Computed values

zinc blende ZnSe [F4̄3m], Al_{Zn}, charge +1, no free-carrier scattering, 1e20 defects/cm³ by HSE06 (partly with r2SCAN force constants) + T-matrix and Boltzmann transport (remark: the same calculation in r2SCAN missed its lab check on dopants that give free carriers) => mean phonon-defect scattering rate from the mass change alone (0.5 THz) 0.0063 ns⁻¹, mean phonon-defect scattering rate from the mass change alone (1 THz) 0.13 ns⁻¹, mean phonon-defect scattering rate from the mass change alone (1.5 THz) 0.96 ns⁻¹, mean phonon-defect scattering rate from the mass change alone (2 THz) 6.2 ns⁻¹, mean phonon-defect scattering rate from the mass change alone (3 THz) 39 ns⁻¹
wurtzite ZnO [P63mc], Sb on Zn's site, charge +2, 1 unpaired electron, no free-carrier scattering, 1e20 defects/cm³ by PBEsol (partly with r2SCAN force constants) + T-matrix and Boltzmann transport (remark: the same calculation in r2SCAN missed its lab check on dopants that give free carriers; leaves out scattering by the defect's spin or reorientation; the longest shear waves are probably too slow) => mean phonon-defect scattering rate from the mass change alone (0.5 THz) 0.0098 ns⁻¹, mean phonon-defect scattering rate from the mass change alone (1 THz) 0.17 ns⁻¹
bixbyite In₂O₃ [Ia3̄], Au_{In}, S6-symmetric In site, neutral, 1e20 defects/cm³ by r2SCAN + T-matrix and Boltzmann transport (remark: this method missed its lab check) => mean phonon-defect scattering rate from the mass change alone (0.5 THz) 0.0083 ns⁻¹, mean phonon-defect scattering rate from the mass change alone (1 THz) 0.15 ns⁻¹, mean phonon-defect scattering rate from the mass change alone (1.5 THz) 1.0 ns⁻¹, mean phonon-defect scattering rate from the mass change alone (2 THz) 5.7 ns⁻¹, mean phonon-defect scattering rate from the mass change alone (3 THz) 35 ns⁻¹, mean phonon-defect scattering rate from the mass change alone (4 THz) 28 ns⁻¹
ZnTe [F-43m], As on Zn's site, charge +1, no free-carrier scattering, 1e20 defects/cm³ by r2SCAN + T-matrix and Boltzmann transport (remark: this method missed its lab check on dopants that give free carriers) => mean phonon-defect scattering rate from the mass change alone (0.5 THz) 0.00053 ns⁻¹, mean phonon-defect scattering rate from the mass change alone (1 THz) 0.016 ns⁻¹, mean phonon-defect scattering rate from the mass change alone (1.5 THz) 0.29 ns⁻¹, mean phonon-defect scattering rate from the mass change alone (2 THz) 0.48 ns⁻¹
4H-SiC [P6₃mc], Ru_{Si}, 4H polytype, hexagonal (h) Si site, charge +1, 1 unpaired electron, no free-carrier scattering, 1e20 defects/cm³ by PBEsol (partly with r2SCAN force constants) + T-matrix and Boltzmann transport (remark: the same calculation in r2SCAN missed its lab check on dopants that give free carriers; leaves out scattering by the defect's spin or reorientation; rough, as its electronic state depends on the k-points; the force constants are rough; sensitive to a small gap between the defect's levels) => mean phonon-defect scattering rate from the mass change alone (2 THz) 0.70 ns⁻¹, mean phonon-defect scattering rate from the mass change alone (3 THz) 5.2 ns⁻¹, mean phonon-defect scattering rate from the mass change alone (4 THz) 33 ns⁻¹, mean phonon-defect scattering rate from the mass change alone (6 THz) 300 ns⁻¹, mean phonon-defect scattering rate from the mass change alone (8 THz) 76 ns⁻¹, mean phonon-defect scattering rate from the mass change alone (12 THz) 60 ns⁻¹
beta-Ga2O3 [C2/m], Be on Ga's site, tetrahedral Ga site, charge +1, no free-carrier scattering, 1e20 defects/cm³ by HSE06 (partly with r2SCAN force constants) + T-matrix and Boltzmann transport (remark: the same calculation in r2SCAN missed its lab check on dopants that give free carriers) => mean phonon-defect scattering rate from the mass change alone (1.5 THz) 0.27 ns⁻¹, mean phonon-defect scattering rate from the mass change alone (2 THz) 0.95 ns⁻¹, mean phonon-defect scattering rate from the mass change alone (3 THz) 3.7 ns⁻¹, mean phonon-defect scattering rate from the mass change alone (4 THz) 15 ns⁻¹, mean phonon-defect scattering rate from the mass change alone (6 THz) 50 ns⁻¹
Ga1 In1 O4 Zn1 [R3m], Ge_{In}, ordered model, charge +1, no free-carrier scattering, 1e20 defects/cm³ by PBEsol (partly with r2SCAN force constants) + T-matrix and Boltzmann transport (remark: the same calculation in r2SCAN missed its lab check on dopants that give free carriers; the real, disordered material conducts heat much less well) => mean phonon-defect scattering rate from the mass change alone (3 THz) 9.2 ns⁻¹
2H-AlN, Ni_{Al}, charge -1, 2 unpaired electrons, no free-carrier scattering, 1e20 defects/cm³ by HSE06 (partly with r2SCAN force constants) + T-matrix and Boltzmann transport (remark: the same calculation in r2SCAN missed its lab check on dopants that give free carriers; leaves out scattering by the defect's spin or reorientation; from a small supercell, whose images affect the defect strongly; the force constants are rough) => mean phonon-defect scattering rate from the mass change alone (2 THz) 0.18 ns⁻¹, mean phonon-defect scattering rate from the mass change alone (3 THz) 1.1 ns⁻¹, mean phonon-defect scattering rate from the mass change alone (4 THz) 4.9 ns⁻¹, mean phonon-defect scattering rate from the mass change alone (6 THz) 72 ns⁻¹, mean phonon-defect scattering rate from the mass change alone (8 THz) 54 ns⁻¹, mean phonon-defect scattering rate from the mass change alone (12 THz) 44 ns⁻¹
zinc-blende GeSi [F-43m], S on Ge's site, ordered model, neutral, 1e20 defects/cm³ by r2SCAN + T-matrix and Boltzmann transport (remark: this method missed its lab check; rough, as its electronic state depends on the k-points; the real, disordered material conducts heat much less well; rough, as a distortion around the defect is nearly unstable; sensitive to a small gap between the defect's levels) => mean phonon-defect scattering rate from the mass change alone (0.5 THz) 0.0030 ns⁻¹, mean phonon-defect scattering rate from the mass change alone (1 THz) 0.048 ns⁻¹, mean phonon-defect scattering rate from the mass change alone (1.5 THz) 0.26 ns⁻¹, mean phonon-defect scattering rate from the mass change alone (2 THz) 0.93 ns⁻¹, mean phonon-defect scattering rate from the mass change alone (3 THz) 9.2 ns⁻¹, mean phonon-defect scattering rate from the mass change alone (4 THz) 36 ns⁻¹
Mg1 O1 [Fm3̄m], Ti_{Mg}, charge +1, 1 unpaired electron, no free-carrier scattering, 1e20 defects/cm³ by PBEsol (partly with r2SCAN force constants) + T-matrix and Boltzmann transport (remark: the same calculation in r2SCAN missed its lab check on dopants that give free carriers; leaves out scattering by the defect's spin or reorientation; sensitive to a small gap between the defect's levels) => mean phonon-defect scattering rate from the mass change alone (2 THz) 0.11 ns⁻¹, mean phonon-defect scattering rate from the mass change alone (3 THz) 0.68 ns⁻¹, mean phonon-defect scattering rate from the mass change alone (4 THz) 3.2 ns⁻¹, mean phonon-defect scattering rate from the mass change alone (6 THz) 61 ns⁻¹, mean phonon-defect scattering rate from the mass change alone (8 THz) 40 ns⁻¹, mean phonon-defect scattering rate from the mass change alone (12 THz) 15 ns⁻¹